First-principles data

According to DLPNO-CCSD(T)/CBS//B3LYP-D4 plus ωB97M-V/SMD solvation, the aqueous cleavage of the Si-O bond of Si(OH)3-OH by HF with H3O⁺ (3 further explicit waters, etchant at 1 mol/L, its parts already together, an alternative to the lowest path found, associative path) (remark: this method missed its lab check) has a Gibbs energy barrier at 25 °C (largest rise from the reactants or any minimum reached first) of 69.9 kJ/mol. According to HSE06-D3(BJ)//r²SCAN+rVV10, the reaction O-H* + O-Hf(OMe)3* → (O)2Hf(OMe)2* + MeOH (later ligand exchange; following O-H* + Hf(OMe)4 → O-Hf(OMe)3* + MeOH; the grafted Hf is bonded to two O of the surface) on hydroxylated m-HfO2(-111) (2.3 terminal OH nm⁻², 2.3 bridging OH nm⁻²) (1.31 nm² simulation cell) (remark: not checked against measurements) has a reaction energy (to the separated products) of 3.51 eV, a reaction energy (to the separated products, at the best site found) of 2.25 eV, a reaction energy (to the adsorbed products, before desorption) of 1.91 eV and a desorption energy of the gaseous product of 1.59 eV. According to DD-r²SCAN, a complex of an O vacancy and an O vacancy (VO–VO) in ZrSiO4 (space group I41/amd, #141) (lowest-energy configuration for each charge state) (remark: not checked against measurements) has a relaxation volume (charge 0) of -3.9 Å³, a slope of the formation energy with tensile biaxial strain in the (001) plane (charge 0) of 18 meV/%, a slope of the formation energy with tensile strain under uniaxial stress along [100] (charge 0, minimum over orientations) of 5 meV/% and a slope of the formation energy with tensile strain under uniaxial stress along [100] (charge 0, maximum over orientations) of 12 meV/%. At the hybrid DFT (HSE06) level, a W interstitial defect (W_i) in alpha-Al2O3 (lowest-energy configuration for each charge state) (remark: the supercell may bias an open shell's anisotropy; not checked against measurements) shows a slope of the formation energy with tensile biaxial strain in the (001) plane (charge +1, Fermi level at the valence band top) of -397 meV/%, a slope of the formation energy with tensile strain under uniaxial stress along [100] (charge +1, Fermi level at the valence band top, minimum over orientations) of -153 meV/% and a slope of the formation energy with tensile strain under uniaxial stress along [100] (charge +1, Fermi level at the valence band top, maximum over orientations) of -130 meV/%. According to LAK + Boltzmann transport with a constant mean free path, Ta5B6 (space group Cmmm) (r2SCAN structure, axes a < c < b) (remark: the same calculation in r2SCAN missed its lab check) has an apparent carrier density from the size of the mean Hall coefficient at 295 K of 2.18 ×10²² cm⁻³ and a Hall mobility at 295 K per nm of mean free path of 2.22 cm²/(V s). At the RPBE on r²SCAN geometries level, vacancy-mediated Ag diffusion in Al3Sc (space group Pm-3m, #221) (substitutional on the Al site, paired with V_Al) (remark: not checked against measurements; activation energies built on it missed their lab check) shows a migration barrier (in all three dimensions) of 0.94 eV and a top of the highest hop in which the guest moves (above the lowest guest-vacancy pair) of 0.90 eV. At the r²SCAN on HSE06 geometries level, a Mo interstitial defect (Mo_i) in diamond cubic Si (space group Fd-3m, #227) (charge +1, spin 1/2, about C3v symmetry, nucleus: Si with 4 Si at 2.34 to 2.35 Å, 4.83 Å from the atom with the most spin) (remark: sensitive to the k-mesh) shows a net spin on the atom (in its Voronoi cell) of 0.046 electrons. According to DFT (r2SCAN), the coherent twin boundary on (111) in Ru (space group Fm-3m, #225) (remark: rough) has an expansion normal to the fault of -0.04 Å. According to ωB97M-V//ωB97X-D3(BJ), the gas-phase dissociative ionization e⁻ + WO(NMe2) → WO + NMe2⁺ + 2 e⁻ (remark: not checked against measurements; a ground state's spin is unsure; the ion is taken intact, though it has a lower isomer) has a thermochemical threshold energy at 0 K of 12.24 eV. At the DFT (r2SCAN) level, Ta3AlC2 MAX phase (after r2SCAN structural relaxation) shows a ballistic conductance per area (across the (0001) plane) of 0.0823 ×10¹⁵ S/m², a ballistic conductance per area (across the (10-10) plane) of 0.0992 ×10¹⁵ S/m², a ballistic conductance per area (across the (11-20) plane) of 0.100 ×10¹⁵ S/m² and a ballistic conductance per area (across the (10-11) plane) of 0.0990 ×10¹⁵ S/m². At the RPBE on r²SCAN geometries level, dissolved Ru in NiAl (space group Pm-3m, #221) (chemical potentials bounded by the elemental phases or spontaneous vacancy formation, competing compounds not considered) (remark: the same calculation in r2SCAN missed its lab check) shows an equilibrium activation energy of diffusion by Ni vacancies, from its most stable site (Ni-rich) of 4.19 eV and an equilibrium activation energy of diffusion by Ni vacancies, from its most stable site (Al-rich) of 3.15 eV. According to transition-state theory on rev-vdW-DF2//r²SCAN+rVV10, the reaction O-H* + HfCl4 → O-HfCl3* + HCl at a full inhibitor layer of dichlorodimethylsilane (bound by SiMe2Cl2 + H* → SiC2H6Cl* + HCl; 2.8 per nm²), less one molecule per cell, on amorphous SiO2 surface with an OH density of 4.1 nm⁻² (1.45 nm² supercell, gas pressure 10 Pa) (remark: not checked against measurements; one patch of a glass that a learned potential made; the slab has a lower form; with estimated vibrations) has a log10 of the net rate per site in s⁻¹, ignoring competing reactions (150 °C) of 0.0, a log10 of the net rate per site in s⁻¹, ignoring competing reactions (250 °C) of -0.1 and a log10 of the net rate per site in s⁻¹, ignoring competing reactions (350 °C) of -0.2. At the LAK on r²SCAN geometries level, an O atom (bonded to 1 In and 2 Ga; 3.37 Å from the defect) at interstitial H (charge +1; as a hydroxyl; nearest metals Ga at 2.5 Å, Ga at 2.5 Å, Zn at 2.6 Å, In at 2.9 Å and In at 3.2 Å) in low-density amorphous InGaZnO4 (4.75 g/cm³) (remark: such values missed their lab check; a learned potential made the glass; the structure isn't a minimum in HSE06) shows a quadrupole coupling C_Q of ¹⁷O of 4.72 MHz. According to scalar-relativistic Hartree-Fock, an isolated pair of neutral N and Ne atoms (lowest electronic state found, relative to the separate atoms) (remark: not checked against measurements) has an interaction energy (2.2 Å apart) of 0.338 eV, an interaction energy (2.4 Å apart) of 0.156 eV and an interaction energy (2.6 Å apart) of 0.071 eV. At the DFT (r2SCAN) level, the bcc W(110) / Si-terminated fluorite CoSi2(111) junction (sequence from the lowest layer up, 12:7 near-coincidence of surface cells, strains within 1.4%, 24° rotation between one crystal's close-packed rows and the next's) (remark: an idealized interface) shows an interlayer spacing (between the lower W and the upper CoSi2) of 2.07 Å, a shortest W-Si distance (between the lower W and the upper CoSi2) of 2.39 Å and a shortest W-Co distance (between the lower W and the upper CoSi2) of 2.73 Å. According to r²SCAN+rVV10, one HCl molecule on free-standing graphene with a six-atom hole (one ring) whose 6 rim atoms are replaced by N (at the transition state for passing through) has a widening of the opening (mean in-plane move of the nearest atoms away from the guest) of 0.03 Å, a largest displacement of an atom of the sheet of 0.03 Å, a deformation energy of the sheet of 0.05 eV and a net spin moment of 0.00 μB. At the ωB97X-D3(BJ) level, the activated complex in the gas-phase protolytic reaction between WOF4 and HI that yields WOF3I and HF (reaction path with 2S+1 = 1) shows a magnitude of the imaginary frequency of 591 cm-1 and a total Hirshfeld charge on the first reactant's atoms of 0.00 e. According to PBEsol + Boltzmann transport with a constant mean free path, Pt2CuAl (space group P4/mmm, #123) (after r2SCAN structural relaxation) (remark: the same calculation in r2SCAN missed its lab check) has an ordinary weak-field Hall coefficient at 295 K (negative if electron-like) (field along a) of 3.98 ×10⁻¹⁰ m³/C, an ordinary weak-field Hall coefficient at 295 K (negative if electron-like) (field along c) of 10.3 ×10⁻¹⁰ m³/C and an ordinary weak-field Hall coefficient at 295 K (negative if electron-like) (averaged over directions) of 6.08 ×10⁻¹⁰ m³/C. At the rev-vdW-DF2 with HSE06 band edges level, an O interstitial defect (O_i) in ScAl7N8 (space group Cm, #8) (ordered alloy, chemical potentials referenced to the elemental phases) (remark: a lower state may be missing; not checked against measurements) shows a formation energy with Fermi level in mid gap of 0.40 eV and a most stable charge with Fermi level in mid gap of 0.00 e. According to r²SCAN+rVV10, Sn-doped CaTiO3 perovskite (4 Sn replacing Ti per 8 f.u.) (P1, one SQS, σij = 0) (remark: not checked against measurements) has a mean bond length of Ca of 2.445 Å, a shortest bond of Ca of 2.293 Å, an effective coordination number of Ca of 7.1, a largest displacement of Ca from its ideal site of 0.34 Å, a mean bond length of Ti of 1.956 Å and a shortest bond of Ti of 1.861 Å. According to PBEsol on r²SCAN geometries, vacancy-mediated Co diffusion in MoC (space group P-6m2, #187) (substitutional on the C site, paired with V_C) (remark: not checked against measurements) has a solute-vacancy binding energy (positive if they attract) of 0.71 eV. At the r²SCAN with semicore states level, a Zn atom (bonded to 5 O at 1.94 to 2.21 Å) in amorphous oxide with a metal composition of In:Ga:Zn = 1:1:4 (pristine structure from quench run 3) (remark: such values missed their lab check; a learned potential made the glass) shows a quadrupole coupling C_Q of ⁶⁷Zn of 18.2 MHz. At the ωB97M-V//ωB97X-D3(BJ) level, ion-pair dissociation of gaseous SnCl into Sn⁺ and Cl⁻ by electron impact (remark: not checked against measurements) shows a thermochemical threshold energy at 0 K of 7.34 eV. At the DD-PBE0 on HSE06 geometries level, a complex of a Ga vacancy and a N vacancy (VGa–VN) in wurtzite GaN (space group P63mc, #186) (charge +2, spin 1, about Cs symmetry, nucleus: Ga with 4 N at 1.89 to 1.98 Å, 3.29 Å from the atom with the most spin, mean of 2 alike) shows a quadrupole coupling eQVzz/h of ⁶⁹Ga of -20.0 MHz and a net spin on the atom (in its Voronoi cell) of -0.001 electrons. At the a collision-limit estimate on ωB97M(2)//PBE0-D3(BJ) level, the gas-phase reaction TaF(OH)4 → Ta(OH)4 + F (remark: not checked against measurements) shows a log10 of an upper bound on the high-pressure rate constant in s⁻¹ (200 °C) of -47.9, a log10 of an upper bound on the high-pressure rate constant in s⁻¹ (300 °C) of -36.4 and a log10 of an upper bound on the high-pressure rate constant in s⁻¹ (400 °C) of -28.2. At the B2GP-PLYP-D3(BJ)//ωB97X-D3(BJ) level, gas-phase Ni(CO)⁺ production via e⁻ + Ni(CO)2 → Ni(CO)⁺ + CO + 2e⁻ (remark: not checked against measurements) shows a thermochemical threshold energy at 0 K of 10.74 eV. At the DFT (r2SCAN) level, an In atom (bonded to 6 O; 3.61 Å from the defect) at interstitial H (charge -1; as H on metal; nearest metals Zn at 1.6 Å, Zn at 1.7 Å, In at 3.0 Å, Zn at 3.3 Å and In at 3.4 Å) in amorphous InZnO_x (In/Zn = 2/1) (remark: such values missed their lab check, which had only other elements; a learned potential made the glass; usually not the lowest form at this charge) shows a quadrupole coupling C_Q of ¹¹⁵In of -227 MHz and a field-gradient asymmetry η of 0.55. At the ωB97M-V/SMD//B3LYP-D4 level, the aqueous-phase reaction of H3PO4 with GeH2(GeH3)–OH (germanium cluster model) that breaks the Ge–O bond (associative pathway, 3 additional explicit waters, etchant concentration 1 mol/L) (remark: this method missed its lab check; the change with temperature is unreliable) shows a Gibbs energy barrier at 80 °C (largest rise from the reactants or any minimum reached first) of 58.1 kJ/mol, a log10 of the Eyring rate per bond in s⁻¹ (80 °C, 1 mol/L of etchant) of 4.3, a Gibbs energy barrier at 160 °C (largest rise from the reactants or any minimum reached first) of 73.2 kJ/mol and a log10 of the Eyring rate per bond in s⁻¹ (160 °C, 1 mol/L of etchant) of 4.1. According to r²SCAN+rVV10, RuO4 adsorbed on a full inhibitor layer of 1,2,4-triazole (bound by triazole + NH2* → C2H2N3* + NH3; 3.4 per nm²), less one molecule per cell, on amorphous Si3N4 with 4.3 NH2 and 4.3 NH per nm² (1.16 nm² cell) (remark: not checked against measurements; one patch of a glass that a learned potential made; the slab has a lower form) has a molecular adsorption energy (negative if bound) of -0.63 eV. At the ωB97M-V without VV10//ωB97X-D3(BJ) level, gaseous [CuI]2 (name: copper monoiodide dimer) shows a dipole moment of 0.02 D. At the harmonic transition-state theory on rev-vdW-DF2 level, cyclo[CCCH2CHCCHCH2CH]* + * → cyclo[CCCH2CHCCCH2CH]* + H* over Ir(111) (remark: this method missed its lab check on barriers) shows a log10 of the forward rate constant in s⁻¹ (200 °C) of 7.7, a log10 of the forward rate constant in s⁻¹ (300 °C) of 8.6, a log10 of the forward rate constant in s⁻¹ (400 °C) of 9.3 and a log10 of the backward rate constant in s⁻¹ (300 °C, per site at unit coverages) of 6.6. At the one-shot HSE06 on r²SCAN+rVV10 orbitals and geometries level, a vacuum-separated ZrO2 (110) slab containing 8 cation layers and constructed from the monoclinic structure (space group P21/c) (under +3% biaxial strain, clean surfaces) (remark: not checked against measurements; the k-mesh can miss a band edge) shows an ionisation energy (mean of both faces) of 6.93 eV, an electron affinity (mean of both faces) of 1.58 eV and a theoretical band gap (counting any surface states) of 5.3 eV.